crystal	space group	case	functional	remark	result
rutile GeO2	P42/mnm	(001) surface, 5.8 Å film	PBE0@PBE	-	ionisation energy 9.99 eV
zinc blende AlSb	-	neutral Sb-on-Al antisite (Sb_Al), 32-atom cell, Sb-rich	GGA-PBEsol	doubtful: it includes the strain energy of another functional's geometry	defect formation energy 1.25 eV
hexagonal MoTe2	-	sheet, 2 layers	GGA-PBE	doubtful	electron effective mass m* 0.54 m₀
MgGdGa	P-62m	Si substituting for Ga (next to 6 Gd and 3 Mg), 16.7% Si	GGA-PBEsol	-	a 7.241 Å; cell length c 4.387 Å; mean dopant–neighbour distance over the 9 closest atoms 2.977 Å; atomic volume change ΔΩ/Ω0 -0.951 %
CuPt-ordered InAlP2(11-20) surface	-	8.1 Å film	HSE06@PBE	-	ionisation energy 5.94 eV
InAlN2(11-20) surface	P3m1	6.7 Å film	PBE+D3	doubtful: it includes the strain energy of another functional's geometry	E_surf 1.56 J/m2
In2GaAlSb4	P-4m2	Sn-on-Sb substitution (Sn_Sb) (next to 2 Al and 2 In), 25% Sn	GGA-PBEsol	-	a 4.419 Å; cell length c 12.99 Å; mean dopant–neighbour distance over the 4 closest atoms 2.767 Å; atomic volume change ΔΩ/Ω0 0.104 %
WMoN2	P-3m1	Nb-on-W substitution (Nb_W), 1 in 9	r2SCAN meta-GGA	-	electronic density of states near the Fermi level (within about 0.4 eV) 0.434 states/eV per atom